Computed values

Calculations on a neutral Ga atom on Si's site in clean Si(001)-2×1 capped by two atomic layers of Ge (2.36 nm² slab cell) with RPBE//r2SCAN+rVV10 (remark: r2SCAN+rVV10 missed its lab check; includes a rearrangement of the surface) yield a segregation energy from the ninth atomic layer to the third atomic layer (under a dimer row) (negative if favourable) of -0.29 eV.
With rev-vdW-DF2//r2SCAN+rVV10, we obtain for a neutral In atom on Si's site in clean Si(001)-2×1 capped by two atomic layers of Ge (2.36 nm² slab cell) (remark: r2SCAN+rVV10 missed its lab check; includes a rearrangement of the surface) a segregation energy from the ninth atomic layer to the third atomic layer (under a dimer row) (negative if favourable) of -0.79 eV and a segregation energy from the ninth atomic layer to the fourth atomic layer (under a dimer row) (negative if favourable) of -0.29 eV.
With HSE06-D3(BJ)//r2SCAN+rVV10, we obtain for a neutral Sb atom on Si's site in clean Si(001)-2×1, with its top two layers of Ge (2.36 nm² cell) (remark: r2SCAN+rVV10 missed its lab check; includes a rearrangement of the surface; its electronic state is in doubt; may include the trapping of the dopant's carrier) a segregation energy from the ninth atomic layer to the third atomic layer (under a dimer row) (negative if favourable) of -0.45 eV.
Calculations on a neutral C atom on Si's site in clean Si(001)-2×1, strained by −3.0% in its plane (2.22 nm² cell) with r2SCAN+rVV10 (remark: this method missed its lab check; includes a rearrangement of the surface) yield a segregation energy from the ninth atomic layer to the third atomic layer (under a dimer row) (negative if favourable) of -0.71 eV.
Calculations on a neutral Al atom on Si's site in clean Si(001)-2×1 capped by two atomic layers of Ge (2.36 nm² slab cell) with rev-vdW-DF2//r2SCAN+rVV10 (remark: r2SCAN+rVV10 missed its lab check; includes a rearrangement of the surface) yield a segregation energy from the ninth atomic layer to the third atomic layer (under a dimer row) (negative if favourable) of -0.42 eV.
With rev-vdW-DF2//r2SCAN+rVV10, we obtain for a neutral Sn atom on Si's site in clean Si(001)-2×1, with its top layer of P (periodic cell with a 2.36 nm² cross section) (remark: r2SCAN+rVV10 missed its lab check; includes a rearrangement of the surface) a segregation energy from the ninth atomic layer to the third atomic layer (under a dimer row) (negative if favourable) of 0.35 eV.
Calculations on a neutral S atom on Si's site in Si(001)-(2×1):Cl (2.36 nm² slab cell) with rev-vdW-DF2//r2SCAN+rVV10 (remark: r2SCAN+rVV10 missed its lab check; includes a rearrangement of the surface) yield a segregation energy from the ninth atomic layer to the third atomic layer (under a dimer row) (negative if favourable) of -0.26 eV.
Calculations on a neutral Sn atom on Si's site in clean Si(001)-2×1, strained by +1.5% in its plane (2.44 nm² cell) with RPBE//r2SCAN+rVV10 (remark: r2SCAN+rVV10 missed its lab check; includes a rearrangement of the surface) yield a segregation energy from the ninth atomic layer to the third atomic layer (under a dimer row) (negative if favourable) of -0.11 eV.
Calculations on a neutral As atom on Si's site in clean Si(001)-2×1 terminated by a monolayer of Sb (2.36 nm² slab cell) with r2SCAN+rVV10 (remark: this method missed its lab check; includes a rearrangement of the surface) yield a segregation energy from the ninth atomic layer to the third atomic layer (under a dimer row) (negative if favourable) of 0.02 eV.
Calculations on a neutral Sn atom on Si's site in clean Si(001)-2×1 terminated by a monolayer of Sb (2.36 nm² slab cell) with RPBE//r2SCAN+rVV10 (remark: r2SCAN+rVV10 missed its lab check; includes a rearrangement of the surface) yield a segregation energy from the ninth atomic layer to the third atomic layer (under a dimer row) (negative if favourable) of 0.14 eV.
Calculations on a neutral P atom on Si's site in clean Si(001)-2×1, with its top layer of Sb (2.36 nm² cell) with HSE06-D3(BJ)//r2SCAN+rVV10 (remark: r2SCAN+rVV10 missed its lab check; includes a rearrangement of the surface; its electronic state is in doubt) yield a segregation energy from the ninth atomic layer to the third atomic layer (under a dimer row) (negative if favourable) of -0.13 eV.